| Formula | Symmetry | System | Functional | Result |
|---|---|---|---|---|
| (101)-oriented V<sub>3</sub>Mo<sub>2</sub>Rh surface | P4/mmm, no. 123 | 5.7 Å film | GGA-PBEsol | work function φ 3.91 eV |
| (100)-oriented MnNi<sub>5</sub> surface | Cmmm, no. 65 | 3.5 Å film | r²SCAN | specific surface energy 2.40 J/m^2 |